Calculations on tungsten mononitride [P3m1, #156] (biaxially strained by +1.2% in the (0001) plane) with LAK yield a density of states within about 0.4 eV of the Fermi level of 0.519 states/eV per atom.